DFT results

Ba$_{2}$Cu in C2/m, No. 12 | r²SCAN | atomic volume 40.4 A^3/atom
chalcopyrite cadmium germanium diarsenide, P = 2 GPa | HISS+SOC | atomic volume 24.1 A^3/atom